Formula	System	Theory	Remark	Thermodynamic charge-state transition energy (0/-1) from the top of the silicon valence band [eV]	Depth of the (0/-1) transition level below the Si conduction band edge [eV]	(0/-1) charge transition level above the VBM of amorphous SiO2 [eV]	E_c − E(0/-1), amorphous SiO2 [eV]
extra hydrogen atom in an interstitial position near the (001) Si/SiO2 boundary (atomistic model 2)	d = 5.3 Å from interface 1 into a-SiO2, bonding: 1 O (q = +1), 1 Si (q = -1)	HSE	one site in one model; a metastable level; its depth differs with its charge; this method missed its lab check	0.39	0.74	4.16	3.32